Calculated properties

According to r2SCAN, Ga3Ag2 (space group P-3m1, trigonal) has a silver 4d occupation number per atom of 9.7, a centre of gravity of the occupied Ag 4d states with respect to the Fermi energy of -5.74 eV, a gallium 4s occupation number per atom of 1.3, a centre of gravity of the occupied Ga 4s states with respect to the Fermi energy of -6.12 eV, a gallium 4p occupation number per atom of 2.1 and a centre of gravity of the occupied Ga 4p states with respect to the Fermi energy of -3.73 eV.
According to r2SCAN, Ti2ULi2S6 (space group C2/m, monoclinic) has a magnetisation μ0M of 0.22 T and a P(EF) of 100 %.